DFT results

With r²SCAN, we obtain for intermetallic Y3Cu3Al2In (space group Amm2, no. 38) (remark: doubtful: the reference from which the result counts may be unsound) a ΔE_mix vs. P-62m YCuIn and P-62m YCuAl of 2.951 meV per atom.
With AM05, we obtain for intermetallic Y3Cu3AlIn2 (space group Amm2, no. 38) (remark: doubtful: it includes the strain energy of another functional's geometry) a ΔE_mix vs. P-62m YCuIn and P-62m YCuAl of 1.131 meV per atom.